Task: estimate the DFT (r2SCAN) result for a random solid solution of HfN0.5C0.5 [#225].
Answer: regular-solution interaction parameter -0.592 eV per shared site, ρ_calc 13.18 g/cm3 and volume expansion relative to Vegard's rule 0.2 %